Simulation summary

Crystal  Space group  Case  Theory  Electronic density of states near the Fermi level (within about 0.2 eV) [states/eV per atom]
AuSn  Pnma  (100) surface, 8.7 Å film  TM  0.483